[rev-vdW-DF2] solid Bi(C3HF6O)3(py)2 (C3HF6O has SMILES [O-]C(C(F)(F)F)C(F)(F)F), molecular crystal, space group P32, 3 formula units per primitive cell (remark: this method missed its lab check on differences between like compounds; melting and decomposition are ignored; this method overstates metal-organics' vapor pressures, on average over tenfold; a very soft mode may overstate the entropy and pressure; this functional's sublimation energies depend on the pseudopotentials): log10 of the vapor pressure in Pa at 25 °C = -6.5, log10 of the vapor pressure in Pa at 125 °C = 0.2, log10 of the vapor pressure in Pa at 175 °C = 2.5, log10 of the vapor pressure in Pa at 225 °C = 4.2, temperature for a sublimation pressure of 1 Torr = 440 K
[r²SCAN+rVV10//rev-vdW-DF2] solid V(NMe2)4, molecular crystal, space group P-1, 4 formula units per primitive cell (remark: the same calculation in rev-vdW-DF2 missed its lab check on differences between like compounds; melting and decomposition are ignored): log10 of the vapor pressure in Pa at -25 °C = -2.5, log10 of the vapor pressure in Pa at 75 °C = 2.9
[r²SCAN+rVV10//rev-vdW-DF2] ZnBr₂(s), framework structure, space group I41/acd, 16 formula units per primitive cell (remark: the same calculation in rev-vdW-DF2 missed its lab check on differences between like compounds; melting and decomposition are ignored): log10 of the vapor pressure in Pa at 25 °C = -11.7, log10 of the vapor pressure in Pa at 250 °C = -0.9, log10 of the vapor pressure in Pa at 300 °C = 0.4, log10 of the vapor pressure in Pa at 350 °C = 1.4, temperature for a sublimation pressure of 1 Torr = 663 K
[PBE0-D4//rev-vdW-DF2] solid Fe(C11H11ClSi) (C11H11ClSi has SMILES C[Si](Cl)(c1ccc[cH-]1)c1ccc[cH-]1), molecular crystal, space group Cc, 2 formula units per primitive cell (remark: the same calculation in rev-vdW-DF2 missed its lab check on differences between like compounds; melting and decomposition are ignored; this method overstates metal-organics' vapor pressures, on average over tenfold): log10 of the vapor pressure in Pa at 25 °C = -0.1, log10 of the vapor pressure in Pa at 50 °C = 1.1, log10 of the vapor pressure in Pa at 100 °C = 3.0, log10 of the vapor pressure in Pa at 150 °C = 4.4, temperature for a sublimation pressure of 1 Torr = 349 K
[rev-vdW-DF2] solid Cu(C5H2F7N2)2 (C5H2F7N2 has SMILES N=C(C(F)=C([NH-])C(F)(F)F)C(F)(F)F), molecular crystal, space group P-1, 4 formula units per primitive cell (remark: this method missed its lab check on differences between like compounds; melting and decomposition are ignored; this method overstates metal-organics' vapor pressures, on average over tenfold; this functional's sublimation energies depend on the pseudopotentials): log10 of the vapor pressure in Pa at 25 °C = -2.2, log10 of the vapor pressure in Pa at 50 °C = -0.7, log10 of the vapor pressure in Pa at 100 °C = 1.8, log10 of the vapor pressure in Pa at 150 °C = 3.6, temperature for a sublimation pressure of 1 Torr = 382 K
[r²SCAN-D4//rev-vdW-DF2] solid Mg2(dmamp)2(acac)2, molecular crystal, space group P-1, 1 formula unit per primitive cell (remark: the same calculation in rev-vdW-DF2 missed its lab check on differences between like compounds; melting and decomposition are ignored; this method overstates metal-organics' vapor pressures, on average over tenfold): log10 of the vapor pressure in Pa at 100 °C = 1.7
[r²SCAN+rVV10//rev-vdW-DF2] solid Ba(C14H23)2(thf) (C14H23 has SMILES CC(C)c1cc(C(C)C)c(C(C)C)[cH-]1), molecular crystal, space group C2/c, 2 formula units per primitive cell, hypothetical packing copied from the Sr analogue (remark: the same calculation in rev-vdW-DF2 missed its lab check on differences between like compounds; melting and decomposition are ignored): log10 of the vapor pressure in Pa at 25 °C = -12.0, log10 of the vapor pressure in Pa at 200 °C = 0.1, log10 of the vapor pressure in Pa at 250 °C = 2.0, log10 of the vapor pressure in Pa at 300 °C = 3.6, temperature for a sublimation pressure of 1 Torr = 526 K
[rev-vdW-DF2] solid Ni(C9H21Si2)2 (C9H21Si2 has SMILES C[Si](C)(C)C=C[CH-][Si](C)(C)C), molecular crystal, space group P-1 (remark: this method missed its lab check on differences between like compounds; melting and decomposition are ignored; this method overstates metal-organics' vapor pressures, on average over tenfold; this functional's sublimation energies depend on the pseudopotentials): log10 of the vapor pressure in Pa at 25 °C = -4.4, log10 of the vapor pressure in Pa at 100 °C = -0.1, log10 of the vapor pressure in Pa at 150 °C = 1.9, log10 of the vapor pressure in Pa at 200 °C = 3.5, temperature for a sublimation pressure of 1 Torr = 429 K
[rev-vdW-DF2] solid Al2(C11H23NO3)2(Me)2 (C11H23NO3 has SMILES COCCN(CC(C)(C)[O-])CC(C)(C)[O-]), molecular crystal, space group P-1, 1 formula unit per primitive cell (remark: this method missed its lab check on differences between like compounds; melting and decomposition are ignored; this method overstates metal-organics' vapor pressures, on average over tenfold; this functional's sublimation energies depend on the pseudopotentials): log10 of the vapor pressure in Pa at 25 °C = -11.9, log10 of the vapor pressure in Pa at 200 °C = 0.1, log10 of the vapor pressure in Pa at 250 °C = 2.0, log10 of the vapor pressure in Pa at 300 °C = 3.6, temperature for a sublimation pressure of 1 Torr = 526 K
[r²SCAN-D4//rev-vdW-DF2] solid In2(C8H18As)2(Et)4 (C8H18As has SMILES CC(C)(C)[As-]C(C)(C)C), molecular crystal, space group P2/c, 2 formula units per primitive cell (remark: the same calculation in rev-vdW-DF2 missed its lab check on differences between like compounds; melting and decomposition are ignored; this method overstates metal-organics' vapor pressures, on average over tenfold): log10 of the vapor pressure in Pa at 25 °C = -4.9, log10 of the vapor pressure in Pa at 150 °C = 2.0, log10 of the vapor pressure in Pa at 200 °C = 3.7, log10 of the vapor pressure in Pa at 250 °C = 5.1, temperature for a sublimation pressure of 1 Torr = 426 K
[r²SCAN-D4//rev-vdW-DF2] solid Al3(C6H18PSi2)3H6 (C6H18PSi2 has SMILES C[Si](C)(C)[P-][Si](C)(C)C), molecular crystal, space group P63 (remark: the same calculation in rev-vdW-DF2 missed its lab check on differences between like compounds; melting and decomposition are ignored; this method overstates metal-organics' vapor pressures, on average over tenfold): log10 of the vapor pressure in Pa at 25 °C = -5.6, log10 of the vapor pressure in Pa at 200 °C = 3.4, log10 of the vapor pressure in Pa at 250 °C = 4.9, log10 of the vapor pressure in Pa at 300 °C = 6.0, temperature for a sublimation pressure of 1 Torr = 436 K
[PBE0-D4//rev-vdW-DF2] solid Fe(C7H3N2)(C5H5) (C7H3N2 has SMILES N#CC1=CC=CC1=C=[N-]), molecular crystal, space group P21/m, 2 formula units per primitive cell (remark: the same calculation in rev-vdW-DF2 missed its lab check on differences between like compounds; melting and decomposition are ignored; this method overstates metal-organics' vapor pressures, on average over tenfold): log10 of the vapor pressure in Pa at 25 °C = -2.0, log10 of the vapor pressure in Pa at 100 °C = 1.6, log10 of the vapor pressure in Pa at 150 °C = 3.2, log10 of the vapor pressure in Pa at 200 °C = 4.6, temperature for a sublimation pressure of 1 Torr = 388 K
[PBE0-D4//rev-vdW-DF2] solid Ga2(C7H17N2O)2(Me)4 (C7H17N2O has SMILES CN(C)CC([O-])CN(C)C), molecular crystal, space group P-1, 1 formula unit per primitive cell, hypothetical packing copied from the In analogue, an ordered model of a disordered crystal (remark: the same calculation in rev-vdW-DF2 missed its lab check on differences between like compounds; melting and decomposition are ignored; this method overstates metal-organics' vapor pressures, on average over tenfold): log10 of the vapor pressure in Pa at 25 °C = -1.2, log10 of the vapor pressure in Pa at 75 °C = 1.4, log10 of the vapor pressure in Pa at 125 °C = 3.4, log10 of the vapor pressure in Pa at 175 °C = 4.9, temperature for a sublimation pressure of 1 Torr = 364 K